PBEsol ΔSCF on r2SCAN+rVV10 geometries gives a surface Si atom (bonded to 3 N, and to C of the adsorbate; 0.4 Å above the adsorbate-free surface's top heavy atom) beside intact adsorbed acetic acid on β-Si3N4 (10-10) surface without adsorbates (areal coverage of 0.76 per square nanometer) (remark: its lab check passed, but had no case like this; at best metastable, as a reacted form is lower; a bond of the surface opens) a core-level Si 2p3/2 binding energy (from the vacuum level of the adsorbate-free surface, calibrated to one measured line) of 106.96 eV and a core-level Si 2p3/2 binding-energy shift (relative to the substrate's own line) of -0.31 eV.
PBEsol ΔSCF on r2SCAN+rVV10 geometries predicts that a surface Si atom (bonded to Cl and 2 Si, and to B of the adsorbate; 1.9 Å below the adsorbate-free surface's top heavy atom) beside reacted BH3 (inserted into a surface Si-Si bond) on Cl/Si(100)-(2×1) (1 ML, one Cl per dimer atom) (areal coverage of 0.85 per square nanometer) (remark: its lab check passed, but had no case like this; other products may be lower) has a core-level Si 2p3/2 binding energy (from the vacuum level of the adsorbate-free surface, calibrated to one measured line) of 105.50 eV and a core-level Si 2p3/2 binding-energy shift (relative to the substrate's own line) of 0.50 eV.